* RbBe4As2P (C2/m): SevenNet-0 (machine-learned potential) min. optical phonon freq. at Γ (imag. as negative) 52.17 1/cm
* TiPdNi4 (F-43m): PBEsol min. optical phonon freq. at Γ (imag. as negative) 111.0 1/cm
* HgBe3S3Se (No. 25): PBEsol min. optical phonon freq. at Γ (imag. as negative) 38.62 1/cm
* Ta6V2Pt (No. 71): PBEsol min. optical phonon freq. at Γ (imag. as negative) 87.96 1/cm
* C6H14O5 (No. 5), external pressure of 3 GPa: rVV10 min. optical phonon freq. at Γ (imag. as negative) 69.76 1/cm
* LaSO (No. 64): PBEsol min. optical phonon freq. at Γ (imag. as negative) 67.51 1/cm, average high-frequency dielectric constant 6.071, orientationally averaged refractive index in the long-wavelength limit 2.464
* Zn3SnSe2Te2 (P4/mmm): PET-OMAD-S (machine-learned potential) min. optical phonon freq. at Γ (imag. as negative) -95.62 1/cm
* CsSbTe2 (No. 160): r²SCAN min. optical phonon freq. at Γ (imag. as negative) 42.69 1/cm
* Mn2O3 (No. 148): PBEsol min. optical phonon freq. at Γ (imag. as negative) -74.18 1/cm
* K2SrCd2Te4 (No. 12): PET-OMat-S (machine-learned potential) min. optical phonon freq. at Γ (imag. as negative) 33.05 1/cm
* BaMo2O5 (C2/m): PET-OMat-S (machine-learned potential) min. optical phonon freq. at Γ (imag. as negative) -165.8 1/cm
* Co4AgFe (No. 25): LDA min. optical phonon freq. at Γ (imag. as negative) 84.48 1/cm
* InB3PBi3 (No. 25): PET-OMAD-S (machine-learned potential) min. optical phonon freq. at Γ (imag. as negative) 38.41 1/cm
* Cu9In4 (P-43m), at 5 GPa: PET-OMAD-S (machine-learned potential) min. optical phonon freq. at Γ (imag. as negative) 29.43 1/cm
* RbKNaSb (P63mc): SOGGA min. optical phonon freq. at Γ (imag. as negative) 37.46 1/cm
* Bi4Sc4Se8TeS3 (No. 6): PET-MAD-S 1.6+D3(BJ) (machine-learned potential) min. optical phonon freq. at Γ (imag. as negative) 17.18 1/cm